According to PBEsol, In2GaAlN4 (space group P3m1) (-0.8% biaxial strain in the (0001) plane) has a mh* (harmonic average over directions) of 0.257 mₑ, an E_strain of 1.664 meV per atom and a mean in-plane normal stress in the tension-positive convention of -2.539 GPa.
At the r²SCAN level, ordered Ge₀.₅Si₀.₅O₂ (space group C222₁) shows a computed band gap of 4.8 eV.
According to PET-OMat-S (machine-learned potential), Zr3Si3N8 (space group Pm) has an E_f of -1.2 eV/atom.
In the lab, SiC (P63mc) shows a band gap of 3.3 eV (2H, 298 K, indirect, approximate). At the PBEsol level, 2H-SiC (space group P63mc) (started as wurtzite) shows a computed band gap of 2.1 eV.
At the r²SCAN level, ordered Si₁.₅Ge₀.₅C (space group Cc) ((001) biaxial strain, ε = +1.2%) shows a longest center-to-vertex distance in the Si coordination polyhedron of 2.048 Å and a lattice strain Δd/d0 of the (001) planes of -0.269 %.
According to PBEsol, Cd3Se2Te (space group I4/mmm) has a minimum optical phonon frequency ω_min at the Γ point (imaginary modes negative) of 31.52 cm⁻¹.
At the SCAN level, ordered Hf₀.₇₅Ti₀.₂₅N (space group Pmm2) (-2.25% uniaxial strain parallel to [001]) shows a density of states within about 0.2 eV of the Fermi energy of 0.283 states/eV per atom.
At the GFN1-xTB (tight binding) level, Al1 As6 Ga5 (space group Cm) ((001) biaxial strain, ε = -0.75%) shows an E_strain of 0.768 meV per atom and a mean in-plane normal stress in the tension-positive convention of -0.800 GPa.
According to MACE-MPA-0 (machine-learned potential), La2 O7 Ti1 Zr1 (space group Cmc2₁) (-1% uniaxial strain parallel to [100]) has a volume of 14 Å³/atom.
According to MACE-MPA-0 (machine-learned potential), AgCuIn (space group Imma) has a bulk modulus of 73 GPa.
At the PBE+D3(BJ) level, ordered Mo₀.₅W₀.₅Se₂ (space group P6̄m2) shows a crystal density of 8.325 g/cm^3, an avg. NN distance rNN of 2.532 Å, a cell parameter a of 3.279 Å, a lattice constant c of 12.76 Å and an average distance from the W site to its 6 nearest neighbors of 2.536 Å.
According to rSCAN, ordered PtNiSi₀.₅Ge₁.₅ (space group Pm) (+3.6% uniaxial strain parallel to [010]) has a density of states within about 0.2 eV of the Fermi energy of 0.313 states/eV per atom.
According to PET-OMAD-S (machine-learned potential), Hf1 O5 W1 (space group Pm) ((001) biaxial strain, ε = +1%) has an E_strain of 2.635 meV per atom and a mean in-plane normal stress in the tension-positive convention of 3.052 GPa.
At the r²SCAN+rVV10 level, Al1 Ga1 N3 Sc1 (space group Imm2) shows a mh* (harmonic average over directions) of 0.506 mₑ.
In experiments on LiBr (rock salt, Fm-3m), the density is 3.47 g/cm³ (295 K, X-ray density). At the PBE level, LiBr (space group P63/mmc) shows a cell parameter a of 3.860 Å, a lattice constant c of 6.454 Å, a crystal density of 3.463 g/cm^3, an avg. NN distance rNN of 2.752 Å, a distance from lithium to the closest atom in its first coordination shell of 2.752 Å and a longest center-to-vertex distance in the Li coordination polyhedron of 2.752 Å.
At the PBEsol level, Ag1 Na1 O6 Rb2 Ti2 (space group C2) (shear strain of +4.5% between the [001] and [010] directions) shows a computed minimum direct band gap of 2.378 eV.
At the SevenNet-0 (machine-learned potential) level, Ag1 F3 Rb1 (space group Pm3̄m) (starting from the Pm-3m structure) shows an E_f of -1.8 eV/atom.
According to rigid-ion Morse (force field), O4 Si1 Ti1 (space group P2) (+3% biaxial strain parallel to (100), zero out-of-plane strain) has an E_strain of 5.107 meV per atom and a mean in-plane normal stress in the tension-positive convention of 1.804 GPa.
At the PBE+D3(BJ) level, Bi2 In1 Sb1 Te6 (space group R3m) (+2.4% biaxial strain parallel to (0001), zero out-of-plane strain) shows an E_strain of 10.17 meV per atom and a mean in-plane normal stress in the tension-positive convention of 2.016 GPa.
At the PBEsol+D3 level, CaI2 (space group P63mc) shows a volume of 38 Å³/atom.
At the PET-OMat-S (machine-learned potential) level, cubic TiC ((111) biaxial strain, ε = +3%) shows an E_strain of 26.52 meV per atom and a mean in-plane normal stress in the tension-positive convention of 13.78 GPa.
At the PBEsol level, B4 Re1 (space group Immm) ((010) biaxial strain, ε = +2.25%) shows a density of states within about 0.2 eV of the Fermi energy of 0.224 states/eV per atom.
According to SevenNet-0+D3(BJ) (machine-learned potential), ordered WSe₁.₂₅Te₀.₇₅ (space group P3m1) (-1.5% uniaxial strain parallel to [11̄00]) has a volume of 22 Å³/atom.
At the rev-vdW-DF2 level, Ga1 Ge2 Sb1 Te5 (space group P3m1) ((0001) biaxial strain, ε = +0.75%) shows a lattice strain Δd/d0 of the (0001) planes of -0.876 %.